Calculated properties

crystal	space group	method	result
low-temperature GeS2	Fdd2	r2SCAN + SOC	spin-splitting energy ΔE (VB) 0.00 meV; conduction-band spin splitting 9 meV
YbPO4	I41/a	r2SCAN meta-GGA	P–O nearest-neighbor distance 1.55 Å; Yb–O nearest-neighbor distance 2.32 Å
Nb2Si6Ti	C222	r2SCAN meta-GGA	ε2 at 0.5 eV excluding the intraband (Drude) term 39; ε2 at 0.75 eV excluding the intraband (Drude) term 22; ε2 at 1 eV excluding the intraband (Drude) term 18; ε2 at 1.25 eV excluding the intraband (Drude) term 17; ε2 at 1.5 eV excluding the intraband (Drude) term 16; ε2 at 2 eV excluding the intraband (Drude) term 17
As4Cu3La2Pd	P-4m2	r2SCAN meta-GGA	ΔEf -0.82 eV/atom
La2Pd3AuSb4	P-4m2	r2SCAN meta-GGA	mean Bader charge on lanthanum atoms 1.62 e; mean Bader charge on palladium atoms -0.72 e; mean Bader charge on gold atoms -0.79 e; mean Bader charge on antimony atoms -0.08 e
Ag2Ga3Y3	Cmcm	r2SCAN meta-GGA	intensity reflection coefficient at 450 nm 38 %; intensity reflection coefficient at 550 nm 47 %; intensity reflection coefficient at 633 nm 52 %; intensity reflection coefficient at 650 nm 53 %
CaLaCuSe2S	Cmcm	r2SCAN meta-GGA	elastic tensor component C44 13.3 GPa; elastic tensor component C55 31.4 GPa; elastic tensor component C66 31.0 GPa
Zr6InGa	P4/mmm	r2SCAN meta-GGA	ε2 at 0.5 eV excluding the intraband (Drude) term 71; ε2 at 0.75 eV excluding the intraband (Drude) term 65; ε2 at 1 eV excluding the intraband (Drude) term 51; ε2 at 1.25 eV excluding the intraband (Drude) term 38; ε2 at 1.5 eV excluding the intraband (Drude) term 32; ε2 at 2 eV excluding the intraband (Drude) term 21
Ca2IrLa2	P4/mmm	r2SCAN meta-GGA	N(EF) with SOC 0.74 per eV per atom; E_coh with spin-orbit coupling 4.01 eV/atom
Mg2RaSe3	Immm	r2SCAN+rVV10	effective mass of electrons along the crystallographic a axis 0.35 m_e; c-axis electron effective mass 0.41 m_e; electron effective mass along [010] 0.55 m_e
CsHBr2	I4/mcm	r2SCAN+rVV10 shifted to the HSE06 gap	static refractive index n(0) 1.71; ion-clamped dielectric constant 2.91; index of refraction at 589 nm 1.74; long-wavelength refractive-index anisotropy 0.131; birefringence at 589 nm 0.144; Abbe number 34
AlRh3Ti2	P-3m1	r2SCAN meta-GGA	free-carrier plasma energy without interband screening 2.43 eV; energy of the lowest-lying plasmon 13.80 eV; solar absorptivity of the opaque material 47 %; daylight transmittance of a 10 nm film 27 %; bandwidth of hyperbolic dispersion 0.00 eV; interband ε2 averaged over 800–2500 nm 32